formula, symmetry, system, method, remark, result
TaAg3, Pm-3m, "(111) face, 9.6-Å-thick slab", WC, doubtful: it includes the strain energy of another functional's geometry, surface energy σ 1.20 J/m^2
Ga3PAsSb, P3m1, "neutral P vacancy, 24 atoms per supercell, pure elements as reference", SevenNet-0 (machine-learned potential), -, ΔEf 1.45 eV
beta-nickel monoaluminide, -, "(110) face, 10.1-Å-thick slab", GGA-PBEsol, -, mean density of states in a window of roughly ±0.2 eV centred on EF 0.483 states/eV per atom
Ge3Si, R3m, "(11-20) face, H-terminated 8.0 Å slab", HSE06@PBE, -, valence band maximum below the vacuum level 4.85 eV
rubidium fluoride (RbF), Fm-3m, "(001) face, 8.2-Å-thick slab", LAK, doubtful: it includes the strain energy of another functional's geometry, surface energy σ 0.22 J/m^2
AuBeSb, P63mc, -, GGA-PBE, -, mean density of states in a window of roughly ±0.2 eV centred on EF 0.127 states/eV per atom
NbSSe, P-6m2, "neutral Nb vacancy (next to 6 S), 24 atoms per supercell, pure elements as reference", PBE+D3(BJ), -, ΔEf 5.79 eV
Mo, Im-3m, "(111) surface, 7.3 Å film", GGA-PBE, -, mean density of states in a window of roughly ±0.2 eV centred on EF 0.963 states/eV per atom